In experiments on KAl3(SO4)2(OH)6 (R-3m), the formation enthalpy is -5169.7 kJ/mol (298.15 K). With DFT-LDA, we obtain for KAl3(SO4)2(OH)6 (R-3m, rhombohedral) an energy of formation of -2.19 eV/atom.